Calculated properties

Calculations on Tc_In in bixbyite indium oxide (charge +2, spin 1, on the In site with 6 O at a mean 2.19 Å, about C2 symmetry, nucleus: In with 6 O at 2.10 to 2.32 Å, 3.87 Å from the atom with the most spin, mean of 2 alike) with HSE (remark: the isotropic part lacks core polarization) yield an indium-115 isotropic HFC constant of 10.3 MHz and an anisotropic ¹¹⁵In hyperfine interaction constant b (A∥ = a + 2b) of 0.41 MHz.
With DD-PBE0 on HSE06 geometries, we obtain for a Si_In-P_In pair in zinc blende indium phosphide in F4̄3m, #216 (charge +2, spin 1/2, about Cs symmetry, nucleus: In with 4 P at 2.54 to 2.62 Å, 2.62 Å from the atom with the most spin, mean of 2 alike) (remark: the isotropic part lacks core polarization) an indium-115 isotropic HFC constant of -43.4 MHz and an anisotropic ¹¹⁵In hyperfine interaction constant b (A∥ = a + 2b) of 1.18 MHz.